Simulation summary

r2SCAN on HSE06 geometries gives Ge on La's site next to interstitial O in hexagonal La2O3 (P-3m1) (charge +2, spin 1/2, about C1 symmetry, nucleus: La with 7 O at 2.31 to 2.72 Å, 3.64 Å from the atom with the most spin) (remark: the isotropic part lacks core polarization) an A_iso(¹³⁹La) of 14.7 MHz and a lanthanum-139 axial hyperfine parameter b (with A∥ = a + 2b) of 9.25 MHz.